{"compound": "AlO(OH)", "space_group": "Pca2₁, orthorhombic", "experiment": "AlO(OH) (diaspore, Pnma): density 3.44 g/cm³ (printed as specific gravity)", "method": "r2SCAN meta-GGA", "theoretical density [g/cm³]": 3.54, "E_compound − E_competing phases [meV per atom]": 30, "cohesive energy [eV/atom]": 5.37}
{"compound": "CoGeNS₂", "space_group": "P2₁, monoclinic", "method": "r²SCAN+rVV10", "theoretical density [g/cm³]": 4.14, "E_compound − E_competing phases [meV per atom]": 140, "cohesive energy [eV/atom]": 4.27}
{"compound": "Sc5Si3", "space_group": "I4/mcm", "experiment": "Sc5Si3 (P63/mcm): density 3.299 g/cm³ (X-ray)", "method": "r2SCAN meta-GGA", "theoretical density [g/cm³]": 3.28, "cohesive energy [eV/atom]": 5.01, "density of states at the Fermi level [per eV per atom]": 0.89}
{"compound": "InGa2AlO6", "space_group": "Pbca", "method": "r2SCAN meta-GGA", "theoretical density [g/cm³]": 5.51, "E_compound − E_competing phases [meV per atom]": 59, "cohesive energy [eV/atom]": 5.15}
{"compound": "Ca3LaAs3", "space_group": "R3c", "method": "r²SCAN+rVV10", "theoretical density [g/cm³]": 4.39, "E_compound − E_competing phases [meV per atom]": 5, "cohesive energy [eV/atom]": 4.38}
{"compound": "Cs₂Rb₂HgS₂", "space_group": "R3̄m, rhombohedral", "method": "r²SCAN+rVV10", "theoretical density [g/cm³]": 4.52, "E_compound − E_competing phases [meV per atom]": 64, "cohesive energy [eV/atom]": 2.48}
{"compound": "YBiCo₂Se₅", "space_group": "P1, triclinic", "method": "r²SCAN+rVV10", "theoretical density [g/cm³]": 6.25, "E_compound − E_competing phases [meV per atom]": 71, "cohesive energy [eV/atom]": 4.17}
{"compound": "Ni₂TaSi", "space_group": "Pmc2₁, orthorhombic", "method": "r2SCAN meta-GGA", "theoretical density [g/cm³]": 10.99, "cohesive energy [eV/atom]": 6.01, "density of states at the Fermi level [per eV per atom]": 0.597}
{"compound": "CrTiF8", "space_group": "P21", "method": "r²SCAN+U+rVV10", "theoretical density [g/cm³]": 3.53, "E_compound − E_competing phases [meV per atom]": -2}
{"compound": "Al2MoO5", "space_group": "Pnnm", "method": "r2SCAN meta-GGA", "theoretical density [g/cm³]": 4.06, "E_compound − E_competing phases [meV per atom]": 85, "cohesive energy [eV/atom]": 6.15}
{"compound": "Se2Br", "space_group": "Pnma", "method": "r²SCAN+rVV10", "theoretical density [g/cm³]": 4.89, "cohesive energy [eV/atom]": 2.34}
{"compound": "Mg₂CdBi₂", "space_group": "P2/m, monoclinic", "method": "r²SCAN+rVV10", "theoretical density [g/cm³]": 6.91, "E_compound − E_competing phases [meV per atom]": 20, "cohesive energy [eV/atom]": 2.20, "density of states at the Fermi level [per eV per atom]": 0.10}
{"compound": "K3SrF5", "space_group": "P21/c", "method": "r2SCAN meta-GGA", "theoretical density [g/cm³]": 3.07, "E_compound − E_competing phases [meV per atom]": 28, "cohesive energy [eV/atom]": 4.31}
{"compound": "Cu₂FeF₆", "space_group": "P1̄, triclinic", "method": "r²SCAN+U", "theoretical density [g/cm³]": 4.68, "E_compound − E_competing phases [meV per atom]": 18}
{"compound": "Cu2MoO4(O2)", "space_group": "P2/c", "method": "r2SCAN meta-GGA", "theoretical density [g/cm³]": 4.41, "E_compound − E_competing phases [meV per atom]": 137, "cohesive energy [eV/atom]": 4.52}
{"compound": "Th₄AgAs₃", "space_group": "Pm3̄m, cubic", "method": "r²SCAN+rVV10", "theoretical density [g/cm³]": 9.55, "E_compound − E_competing phases [meV per atom]": 92, "cohesive energy [eV/atom]": 5.86, "density of states at the Fermi level [per eV per atom]": 0.72}
{"compound": "TiNb2S4", "space_group": "Pmma", "method": "r²SCAN+rVV10", "theoretical density [g/cm³]": 4.93, "E_compound − E_competing phases [meV per atom]": 5, "cohesive energy [eV/atom]": 5.86}
{"compound": "Al₂V₃S₆", "space_group": "P3̄1c, trigonal", "method": "r2SCAN meta-GGA", "theoretical density [g/cm³]": 3.62, "E_compound − E_competing phases [meV per atom]": 86, "cohesive energy [eV/atom]": 4.74}
{"compound": "AlSnAsO₄", "space_group": "P4₂/m, tetragonal", "method": "r²SCAN+rVV10", "theoretical density [g/cm³]": 5.08, "E_compound − E_competing phases [meV per atom]": 130, "cohesive energy [eV/atom]": 5.16}
{"compound": "NiPd₃S", "space_group": "R3̄c, rhombohedral", "method": "r2SCAN meta-GGA", "theoretical density [g/cm³]": 9.93, "E_compound − E_competing phases [meV per atom]": 47, "cohesive energy [eV/atom]": 4.16, "density of states at the Fermi level [per eV per atom]": 0.77}
{"compound": "Ca11Fe2O14", "space_group": "P-3m1", "method": "r²SCAN+U", "theoretical density [g/cm³]": 3.55, "E_compound − E_competing phases [meV per atom]": 24}
{"compound": "LaW₂N₃", "space_group": "I4/mmm, tetragonal", "method": "r2SCAN meta-GGA", "theoretical density [g/cm³]": 10.88, "E_compound − E_competing phases [meV per atom]": 209, "cohesive energy [eV/atom]": 6.51, "density of states at the Fermi level [per eV per atom]": 0.35}
{"compound": "Hf3P4", "space_group": "P4/mmm", "method": "r²SCAN+rVV10", "theoretical density [g/cm³]": 8.82, "E_compound − E_competing phases [meV per atom]": 81, "cohesive energy [eV/atom]": 6.09, "density of states at the Fermi level [per eV per atom]": 0.31}
{"compound": "SrPdBi₂", "space_group": "P2₁/m, monoclinic", "system": "non-spin-polarized", "method": "r2SCAN meta-GGA", "theoretical density [g/cm³]": 8.83, "cohesive energy [eV/atom]": 3.27, "density of states at the Fermi level [per eV per atom]": 0.461}
{"compound": "Co₆PdPt", "space_group": "Fm3̄m, cubic", "method": "r2SCAN meta-GGA", "theoretical density [g/cm³]": 11.23, "E_compound − E_competing phases [meV per atom]": 43, "cohesive energy [eV/atom]": 4.79, "density of states at the Fermi level [per eV per atom]": 0.67}
{"compound": "CaCoCrVSe₆", "space_group": "C2, monoclinic", "method": "r2SCAN meta-GGA", "theoretical density [g/cm³]": 4.90, "E_compound − E_competing phases [meV per atom]": 86, "cohesive energy [eV/atom]": 3.96}
{"compound": "MgSi₃", "space_group": "R3̄m, rhombohedral", "method": "r2SCAN meta-GGA", "theoretical density [g/cm³]": 2.32, "E_compound − E_competing phases [meV per atom]": 169, "cohesive energy [eV/atom]": 3.84, "density of states at the Fermi level [per eV per atom]": 0.14}
{"compound": "ScCo₂Pt", "space_group": "I4/mmm, tetragonal", "method": "r2SCAN meta-GGA", "theoretical density [g/cm³]": 10.33, "E_compound − E_competing phases [meV per atom]": 271, "cohesive energy [eV/atom]": 5.18, "density of states at the Fermi level [per eV per atom]": 0.49}
{"compound": "Mn2F5", "space_group": "C2/c", "experiment": "Mn2F5 (phase not stated): density 3.86 g/cm³ (powder, directly measured, not X-ray)", "method": "r²SCAN+U+rVV10", "theoretical density [g/cm³]": 3.81, "E_compound − E_competing phases [meV per atom]": 31}
{"compound": "ZnAlPO", "space_group": "P1, triclinic", "method": "r²SCAN+rVV10", "theoretical density [g/cm³]": 3.80, "E_compound − E_competing phases [meV per atom]": 110, "cohesive energy [eV/atom]": 4.48}
{"compound": "Sc₂Ag", "space_group": "I4/mmm, tetragonal", "method": "r2SCAN meta-GGA", "theoretical density [g/cm³]": 5.07, "cohesive energy [eV/atom]": 3.79, "density of states at the Fermi level [per eV per atom]": 0.832}
{"compound": "perovskite PrCoO₃", "space_group": "Pnma, orthorhombic", "experiment": "density 7.575 g/cm³ (perovskite, from unit-cell volume)", "method": "r2SCAN meta-GGA", "theoretical density [g/cm³]": 7.56}